formula; system; theory; mean C-host bond distance (C in the 6th atomic layer) [Å]; mean length of the C atom's bonds to the host (in the ninth atomic layer) [Å]
H-covered Si(001)-2×1, strained by −1.5% in its plane; neutral C atom on Si's site, 2.29 nm² surface cell; r²SCAN+rVV10; 2.00; 2.00